Computed values

Crystal; System; Functional; Remark; Calculated mean energy of the majority-spin Mn d level in the gap (above the valence band edge) [eV]; Calculated bottom of the majority-spin Mn d level in the gap (above the valence band edge) [eV]; Calculated top of the majority-spin Mn d level in the gap (above the valence band edge) [eV]; Filling of the majority-spin Mn d level in the gap [%]; Share on Mn of the majority-spin Mn d level in the gap [%]
2H-WS2 (space group P63/mmc) with Mn replacing 4.17% of the W atoms (7.7×10²⁰ cm⁻³); bulk layered crystal, periodic array of neutral dopants, at the undoped r2SCAN+rVV10 lattice, site symmetry mm2, no spin-orbit coupling; TASK on r²SCAN+rVV10 geometries; "not checked against measurements; another form is close in energy, and other methods may prefer it; the valence band edge is ill-defined"; 0.61; 0.50; 0.69; 0.0; 43